Simulation summary

According to PBEsol on HSE06 geometries, interstitial H next to interstitial H in MgO (Fm-3m) (charge +1, spin 1/2, about D2h symmetry, nucleus: Mg with 2 H at 1.91 Å and 4 O at 1.95 to 2.07 Å, 2.51 Å from the atom with the most spin, mean of 2 alike) (remark: this charge is never the stable one; the isotropic part lacks core polarization) has an isotropic ²⁵Mg hyperfine coupling a of -20.0 MHz and an axial ²⁵Mg hyperfine coupling b (A∥ = a + 2b) of -1.66 MHz.
At the hybrid DFT (HSE06) level, Mg on In's site in bixbyite In2O3 (Ia-3) (charge 0, spin 1/2, on the In site with 6 O at a mean 2.19 Å, about C2 symmetry, nucleus: Mg with 6 O at 2.09 to 2.17 Å, part of the defect, 2.09 Å from the atom with the most spin) (remark: a lower, rearranged state exists; the isotropic part lacks core polarization) shows an isotropic ²⁵Mg hyperfine coupling a of 4.76 MHz and an axial ²⁵Mg hyperfine coupling b (A∥ = a + 2b) of 0.15 MHz.